crystal	space group	case	theory	result
AlVO4	P-1	-	r²SCAN+rVV10	compression modulus 119 GPa
Cs5SnBiP2	P21/c	-	r²SCAN+rVV10	net magnetization 0.00 μB/atom
Ag3LuTe3	R-3, #148	bands: hse06, direction: fastest, kelvin: 300, field: 100, length: 50	ensemble Monte Carlo (on r²SCAN's valleys corrected by HSE06)	peak electron drift velocity 0.90 10⁷ cm/s; electric field to reach 90% of the maximum electron drift velocity 10 kV/cm; threshold field Eth for peak electron velocity 13 kV/cm; electron drift velocity reduction from E_peak to 2E_peak 45 %; v_drift (electrons, F = 100 kV/cm) 0.21 10⁷ cm/s; average electron energy at 100 kV/cm 0.392 eV
D88 Zr5Si3(11-22)	-	-	DFT (r2SCAN)	vacuum work function 3.64 eV
CuYBa2	Cmcm, #63	-	DFT (r2SCAN)	rms Fermi velocity 2.35 10⁵ m/s; intraband plasma frequency for a-axis polarisation 2.03 eV; Drude plasma frequency for E ∥ b 0.61 eV; unscreened plasma frequency along c 2.03 eV
AcLa2Po3	Immm, #71	-	DFT (r2SCAN)	compression modulus 50 GPa
IrZrY2	Pnma, #62	-	DFT (r2SCAN)	mass per unit volume 7.51 g/cm³; energy above the convex hull of competing phases 92 meV atom⁻¹; cohesive energy per atom 5.79 eV per atom; density of states at the Fermi level 1.12 per eV per atom
Tc2MoC2(0001)	P63/mmc, #194	-	DFT (r2SCAN)	vacuum work function 4.35 eV
LuNiZnSi2	I-4m2	-	DFT (r2SCAN)	ρ(300 K) 10.7 micro-ohm cm
Rb2TeS2(021)	Cmc21, #36	-	r²SCAN+rVV10	specific surface energy 0.32 J/m2
Ti3Cu	P4/mmm	-	DFT (r2SCAN)	maximum magnetic moment on an individual atom 1.16 Bohr magnetons; magnetization 0.75 T; absolute value of the spin polarization at EF 18 %; energy of the lowest non-ferromagnetic order relative to the ferromagnetic state 34.9 meV per magnetic atom
In8CuTc2	P4/mmm, #123	-	DFT-PBEsol	V/N 22.3 Å^3/atom